Calculated properties

reaction Ru(CH2CHCHCH2)(PhEt)* → Ru(CH2CHCHCH)(PhEt)* + H* on Ru(10-15) precovered with 5.9 NH per nm², 1.69 nm² cell, PhEt: ethylbenzene by harmonic transition-state theory on optB88-vdW//rev-vdW-DF2 (remark: the same calculation in rev-vdW-DF2 missed its lab check on clean surfaces' barriers; the layer rearranges into a higher form than its reference, and a lower one may exist; the search may have missed a lower arrangement of the layer; may be too fast, as any rise to the separated fragments isn't counted) -> log10 of the forward rate constant in s⁻¹ at 200 °C 4.9, log10 of the forward rate constant in s⁻¹ at 300 °C 6.3, log10 of the forward rate constant in s⁻¹ at 400 °C 7.3, common logarithm of the reaction probability per surface collision from the gas phase at 300 °C, layer blocking not included 0.0
OH-terminated amorphous HfO2 (6.7 OH nm⁻²), Hf atom (in C4H13HfN2O; bonded to 2 N and O, and to 2 O of the surface) of the adsorbed product of the step O-Hf(NMe2)3* + H2O → O-Hf(NMe2)2(OH)* + HNMe2 (earlier: Hf(NMe2)4 binds at O-H and loses NMe2 as HNMe2), adsorption density 0.84 nm⁻² by PBEsol ΔSCF on r2SCAN+rVV10 geometries (remark: its lab check passed, but had no case like this; one small patch, and a learned potential made the glass; the product may have lower forms; less sure for a transition metal in a compound) -> XPS chemical shift of Hf 4f7/2 from the substrate component -0.20 eV
Al(CH3)2Cl adsorbed on Al-terminated RuAl(100) precovered with 2.5 acac per nm², 1.61 nm² cell, acac: acetylacetonate by r2SCAN+rVV10//rev-vdW-DF2 (remark: the same calculation in rev-vdW-DF2 missed its lab check on clean surfaces; the clean surface's cell may differ in width; it binds differently on the clean surface) -> change in adsorption energy relative to the clean surface (positive = weaker binding) -0.15 eV
monoclinic ZrO2 in P21/c, Cl on O's site next to interstitial H, charge -1, spin 1/2, on the O site with 3 Zr at a mean 2.09 Å, about C1 symmetry, nucleus: Zr with 6 O at 2.12 to 2.30 Å and 1 Cl at 2.47 Å, with the most spin by hybrid DFT (HSE06) (remark: not checked against measurements) -> ⁹¹Zr nuclear quadrupole coupling constant (NQCC) -27.5 MHz, nuclear quadrupole coupling asymmetry η 0.70
cubic columbium carbide (NbC) in Fm-3m, cubic, substitutional Ir on the Nb site by RPBE on r2SCAN geometries (remark: not checked against measurements; the ideal crystal is unstable in this method) -> solution energy of Ir relative to bulk Ir and bulk Nb 4.00 eV
Si(100)-(2×1), with one OH and one H on each dimer, and every OH on the same side of the row, surface Si atom (bonded to O and 2 Si, and to Cl of the adsorbate; 1.5 Å below the adsorbate-free surface's top heavy atom) beside reacted PCl3 (split into Cl2P (on Si) and Cl (on Si)), coverage 0.85 per nm² by r2SCAN+rVV10 (remark: the surface is metastable, as it has a lower form; other products may be lower) -> bond distance R(Si–O) 1.65 angstrom, shortest Si–Si bond 2.33 angstrom, max. Si-Si bond distance 2.35 angstrom, d(Si–Cl_ads) 2.10 angstrom
amorphous Ga-Zn-O with Ga:Zn = 1:1, 11 O atoms (those within 4 Å of the defect) at an O vacancy holding one H (charge -1; as H on metal; the missing O was bonded to 2 Ga and 1 Zn; nearest metals Ga at 1.7 Å, Ga at 2.0 Å, Zn at 2.2 Å, Ga at 3.6 Å and Ga at 3.6 Å) by DFT (r2SCAN) (remark: not checked against measurements; a learned potential made the glass; metals trap two of the electrons; without the cell's charged background, about 0.2 eV higher per unit of positive charge) -> mean initial-state chemical shift in O 1s binding energy with respect to the same sites in the defect-free host -0.13 eV
aqueous-phase scission of the hafnium–oxygen bond in Hf(OH)3-OHf(OH)3 (a molecular model for HfO2) by HF, with 1 additional explicit H₂O, etchant 1 mol/L, path beginning with the incoming ligand binding to the metal by ωB97M-V/SMD//B3LYP-D4 (remark: this method missed its lab check; the metal has fewer neighbors than in many solids, so may react far more easily than its film; the metal may hold too few waters; ωB97M-V's barriers on metals are below measured ones; forms with a further bridge, which can be much lower, were left out) -> in vacuo electronic energy contribution to the free energy of activation at 25 °C 31.9 kJ mol⁻¹, solvation contribution to the Gibbs free energy of activation (implicit solvent, 25 °C) 34.9 kJ mol⁻¹, zero-point correction to the Gibbs free energy barrier at 25 °C -1.5 kJ mol⁻¹, thermal enthalpy contribution to the Gibbs free energy of activation at 25 °C -3.5 kJ mol⁻¹, entropy correction (-TΔS) to the Gibbs activation energy at 25 °C 6.4 kJ mol⁻¹
HfZrO4 in Pc, La on Hf's site next to a vacancy of O, an ordered alloy, in its lowest form at each charge by DFT (r2SCAN) (remark: not checked against measurements) -> defect relaxation volume for q = 0 9.3 Å3
bare W(110), C atom (bonded to 2 H and 2 C, and to W of the surface) of intact adsorbed tricarbonyl(1,3-cyclohexadiene)ruthenium, coverage 0.88 per nm² by RPBE ΔSCF on r2SCAN+rVV10 geometries (remark: its lab check passed, but had no case like this; partly dissociated, with a bond stretched by over 18%) -> EB(C 1s) (EF = 0, calibrated to one experimental line) 285.07 eV
Gd-doped polar orthorhombic Hf0.5Zr0.5O2 (Pca2₁) with Gd on 6.25% of cation sites and charge-compensating vacancies on 1.56% of O sites, epitaxially strained to the (001) plane of the polar phase at +2% biaxial strain, in its own lowest-energy orientation, single Hf15Zr15Gd2O63 SQS by r2SCAN+rVV10 -> effective coordination number of oxygen 3.3, average bond length of O 2.148 angstrom
Si2N2O in Cmc21, B on Si's site next to N on O's site, charge 0, spin 1, about C1 symmetry, nucleus: N with 1 B at 1.59 Å and 1 Si at 1.80 Å, part of the defect and with the most spin by DD-PBE0 on HSE06 geometries -> a_iso(¹⁴N) 26.8 MHz, ¹⁴N anisotropic hyperfine constant b (A∥ = a + 2b) -20.8 MHz, ¹⁴N quadrupole coupling constant e²qQ/h -3.79 MHz, net unpaired spin inside the atomic Voronoi polyhedron 1.652 electrons
cluster of 3 Ti atoms on the clean (100) surface of distorted cubic TaN, most stable structure located, not reacted with the substrate by RPBE (remark: the same calculation in r2SCAN+rVV10 missed its lab check; the intact adatom is only metastable; rests on an intact structure that is metastable against reacting with the surface; a soft, vacancy-free slab, unlike the real crystal) -> Eb = [n E_adatom/slab − E_cluster/slab − (n − 1) E_slab]/n 0.32 eV, detachment energy of one atom to an isolated adatom 0.63 eV
(111) face of bare gold, ordered monolayer of the sulfonic acid C4H10O3S (R-SO3H → RSO3* + ½ H2, R = butyl), molecular coverage 4.58 nm⁻², 1 per periodic cell by BEEF-vdW on rev-vdW-DF2 geometries (remark: not checked against measurements; without the herringbone reconstruction) -> monolayer formation energy per molecule from the uncoated substrate and the vapor (negative values favorable) -0.01 eV, work function of the unfunctionalized surface 5.34 eV
reaction Ni(dmap)2* → Ni(CH3N(CH3)CHCH(CH3)O)(dmap)* + H* on Ni/Si-terminated NiSi(111) precovered with 7.8 Ni per nm², 1.54 nm² cell, dmap: 1-dimethylamino-2-propoxide by optB88-vdW//rev-vdW-DF2 (remark: the same calculation in rev-vdW-DF2 missed its lab check on clean surfaces' barriers) -> transition-state energy relative to the adsorbed reactant 1.70 eV, apparent activation barrier, referenced to the gas-phase reactant -1.77 eV
single-layer SiS with the SnS-type structure, with the ferroelectric distortion removed, ferroelectric-phase lattice kept by HSE06 on r2SCAN+rVV10 geometries (remark: not checked against measurements) -> total energy with respect to the polar structure 1516.39 meV per 4-atom cell
slab model of the monoclinic HfO2 (001) surface (P21/c, free-standing, 6 cation layers), Ca-doped on Hf sites in a 2×1 cell, 1 Ca and 1 O vacancy per 53 Å² cell, bare, dopants in the outermost cation layer by r2SCAN+rVV10 (remark: not checked against measurements; the k-mesh can miss a band edge) -> IE (dopant-side face) 6.48 eV, ionization potential on the side away from the dopants 7.40 eV, EEA at the dopant-side face 2.46 eV, EEA at the face opposite the dopant side 3.37 eV, calculated VBM–CBM gap (counting any surface states) 4.03 eV
thermal ALD of Rh on the Rh(211) surface from alternating pulses of [RhCl(PF3)2]2 and N2H4, doses: 10 Pa for 2 s then 100 Pa for 10 s, with 5 s purges by a mean-field microkinetic model on optB88-vdW//rev-vdW-DF2 (worse than guessing on published processes) (remark: this model missed its lab check; every site acts as a step edge in the model) -> upper temperature limit of the ALD window (scanned from 50 to 400 °C) 250 °C
Hf(NEtMe)4 adsorbed on fluorinated rutile SnO2(110), with 4.7 terminal F and 4.7 bridging F per nm², coverage 0.58 per nm², intact by rev-vdW-DF2//r2SCAN+rVV10 (remark: not checked against measurements; a lower structure may have been missed; depends on the slab's thickness; at best metastable, as a reacted form is lower in r2SCAN+rVV10) -> adsorption energy (negative if bound) -3.33 eV
AlN(000-1) covered with H, reaction GeH4(g) + H* → GeH3* + H2(g) (exchange with a surface group; the molecule's Ge atom gives one of its own H atoms to the leaving group, and takes the surface's) at a surface N atom, top layer 75% H-covered, surface cell of 1.00 nm² by r2SCAN+rVV10 (remark: its k-points omit Γ, so the gap may be too wide) -> calculated E_LUMO − E_HOMO of the thin slab before the step (surface states counted) 3.59 eV, calculated post-reaction bandgap of the thin slab with surface states included and any volatile product desorbed 3.65 eV
amorphous 1:3:2 indium-gallium-zinc oxide, O atom (bonded to 2 Ga and 1 Zn; 2.77 Å from the defect) at interstitial H (charge +1; as a hydroxyl; nearest metals Ga at 2.4 Å, In at 2.6 Å, Ga at 2.7 Å, Zn at 2.9 Å and Ga at 3.2 Å) by LAK on r2SCAN geometries (remark: such values missed their lab check; a learned potential made the glass; the sign means little, as η is near 1) -> NQCC C_Q for ¹⁷O -4.32 MHz
P-4m2 InAlP2 with 6.8×10²⁰ Mg atoms/cm³ occupying 6.25% of the In positions, ordered-alloy model without spin-orbit coupling, periodic arrangement of neutral dopant atoms, undoped bulk r2SCAN cell dimensions by LAK on r2SCAN geometries (remark: not checked against measurements) -> host-core-aligned shift of the valence band maximum (VBM) with doping 0.042 eV, Bloch spectral weight of the VB edge 98 %, Mg-projected weight of the valence-band edge 0.4 %, ΔE_CBM (doped minus undoped, host cores aligned) 0.060 eV, band-unfolding weight of the CBM state 99 %, percentage contribution of magnesium to the conduction band minimum (CBM) 0.4 %
4H-carborundum, O in an interstitial position adjacent to substitutional Sc on the Si site, 4H polytype, charge -1, Cs symmetry, local vibrational mode: the highest of 3, an asymmetric C-O-Si stretch by DFT (r2SCAN) -> KE(defect O)/KE(mode) 0.58, kinetic energy distribution (KED) fraction for one carbon atom 1.41 Å from the defect's oxygen 0.35, kinetic energy distribution (KED) fraction for one silicon atom 1.61 Å from the defect's oxygen 0.04, polar angle θ of the displacement relative to c (defect O) 80 degrees
Ge(100)-(2×1), with one H on each dimer atom, after replacing 4.7 H per nm² by F, 1.28 nm² cell by RPBE//r2SCAN+rVV10 (remark: r2SCAN+rVV10 missed its lab check on level shifts) -> vacuum level shift relative to the unmodified surface, referenced to the electrostatic potential deep in the slab 1.69 eV
GaN(0001) (0.75 ML OH and 0.25 ML H2O filling the Ga top sites) + 3.8 HCl adsorbed per nm², removal of one surface atom as NH3(g), 1.05 nm² surface cell by RPBE//r2SCAN+rVV10 (remark: not checked against measurements; a rebuilt layer, which a real surface needn't reach; an upper bound; the polar slab has an unscreened field; the starting surface has a lower form) -> E_rem, lowest value among the sites found, any ligands sourced from the surface 0.80 eV
a-In-Ga-O (In:Ga = 2:1) containing an O_i defect, where the defect of charge 0 is a peroxide species, first O coordinated to Ga at 1.92 Å and In at 2.18 Å, second to In at 2.15 and 2.26 Å by hybrid DFT (HSE06) (remark: a learned potential made the glass; not checked against measurements, and a related check on crystals missed; the RPA puts such levels lower in energy; one site in one model) -> E_CBM - E(0/2-) 0.80 eV
surface-hydroxylated (0001) α-Al2O3 (areal density of bridging OH = 15.3 nm⁻²), Al atom (bonded to 3 O and Al of the surface) of the adsorbed product of the step O-H* + (O)2AlEt* → (O)3Al* + C2H6 (earlier: AlEt3 monomer binds at O-H and loses Et as C2H6, then the grafted group loses Et as C2H6 to another O-H), adsorption density 0.73 nm⁻² by PBEsol ΔSCF on r2SCAN+rVV10 geometries (remark: its lab check passed, but had no case like this; its calibration, in a metal, may not carry over; the product may have lower forms) -> Al 2p3/2 binding energy (referenced to the vacuum level of the adsorbate-free surface, calibrated to one measured line) 77.23 eV
amorphous In-Ga-Zn oxide (In:Ga:Zn = 10:1:1), In atom (bonded to 6 O; 3.68 Å from the defect) at an O vacancy holding one H (charge -1; as H on metal; the missing O was bonded to 3 In; nearest metals In at 1.8 Å, In at 2.2 Å, In at 2.2 Å, In at 2.9 Å and In at 3.6 Å) by LAK on r2SCAN geometries (remark: such values missed their lab check, which had only other elements; a learned potential made the glass; it may ionize in a larger cell; metals trap two of the electrons, and in HSE06 such forms are almost never as stable as charge +1) -> ¹¹⁵In NMR quadrupolar coupling parameter C_Q -224 MHz
alpha-quartz silicon(IV) oxide, substitutional Zr on the Si site adjacent to substitutional S on the O site, total spin moment of 0 μB in the +2 charge state and 1 μB in the +1 charge state, with a metastable structure in the +2 charge state by DD-r2SCAN (remark: it has rearranged away from the named sites) -> configuration coordinate displacement ΔQ for the +2/+1 transition 7.97 amu^½ Å, largest shift in atomic position between the relaxed +2 and +1 charge states 0.73 angstrom
single Mo atom adsorbed on monolayer 1T-SnS2 by HSE06+D3(BJ)//r2SCAN+rVV10 (remark: the same calculation in r2SCAN+rVV10 missed its lab check on metal adatoms) -> adatom binding energy relative to the free atom (negative = bound) -4.324 eV
WN in Pm-3m, Be on W's site, rich limits set by the pure elements or spontaneous vacancies, ignoring other compounds by PBEsol on r2SCAN geometries (remark: not checked against measurements) -> solution energy of Be under W-rich conditions, relative to bulk Be 2.11 eV, solution energy of Be under N-rich conditions, relative to bulk Be 1.01 eV
clean (0001) surface of cobalt, Co atom (bonded to 2 C, and to 4 Co of the surface) of intact adsorbed CoCp2, adsorption density 1.19 nm⁻² by r2SCAN+rVV10 (remark: partly dissociated, with a bond stretched by over 18%; at best metastable, as a reacted form is lower) -> d_min(Co–C) 2.12 angstrom, longest Co-C bond distance 2.15 angstrom, shortest bond length Co-Co (to the surface) 2.26 Å, longest bond length Co-Co (to the surface) 2.66 Å, vertical offset Δz from the highest non-H atom of the pre-adsorption surface 1.8 angstrom